DFT results

Cs2SiH6 (No. 225), aluminum at the silicon position, 1 in 8
functional: DFT-PBEsol
ΔE_sub: 2.0 eV

Ca3CuIn3Si2 (P-62m), (10-10) surface, 12.5 Å film
functional: HSE03
density of states within about 0.2 eV of the Fermi energy: 0.263 states/eV per atom

Sn2CoY6 (No. 157), neutral tin monovacancy, 27-atom cell, from the pure elements
functional: DFT-HSE06
remark: doubtful: it includes the strain energy of another functional's geometry
formation energy: 3.0 eV

Ca2LaRh (Cmcm), (110) surface, 7.5 Å film
functional: DFT-HSE06
density of states within about 0.2 eV of the Fermi energy: 0.599 states/eV per atom

TlNaO2 (No. 141), (001)-oriented surface, 9.4 Å film
functional: WC
remark: doubtful: it includes the strain energy of another functional's geometry
surface energy γ: 0.9 J/m2

IrMnSrP2 (No. 119), (100)-oriented surface, 7.9 Å film
functional: MACE-MPA-0 (machine-learned potential)
surface energy γ: 1.1 J/m2

beta-As2Te3, calcium at the tellurium position (6-fold site), 1 in 21
functional: evGW0@r2SCAN
theoretical width of the largest electronic gap close to EF: 0.738 eV
theoretical E_gap (HOMO-LUMO): 0.738 eV
lab value: undoped As2Te3 (monoclinic, C2/m): band gap = 1.0 eV (0 K)

GaAu2Mn (No. 225), neutral manganese-on-gold antisite, 32-atom cell, from the pure elements
functional: DFT-PBEsol
formation energy: 0.8 eV